DFT results

At the r2SCAN level, the (130) surface of orthorhombic Mn2B in Fddd shows a γ_surf of 2.64 J m-2.
At the the study of adsorption in HSE06 (starting from r2SCAN's structures) level, the (100) face of tetragonal Ag1 Ba1 Na1 O4 Si1 in I-4, no. 82 (slab: large) shows an energy of adsorption of CO from the Heyd–Scuseria–Ernzerhof (HSE06) functional of -0.62 eV.